compound & symmetry & system & theory & remark & density of states within about 0.4 eV of the Fermi energy [states/eV per atom] \\
\hline
TiMo2RuN4 & P-3m1 & C substituting for N (next to 3 Mo and 3 Ti), 1 in 16 & DFT (PBEsol) & doubtful: the cells may differ in a second way, such as a distortion that only some of them made, so their differences needn't come from the stated change & 0.606 \\
AlY$_{2}$MgN & P4/mmm, #123 & neutral missing Mg atom (v$_{Mg}$), 30-site supercell & hybrid DFT (HSE06) & - & 0.279 \\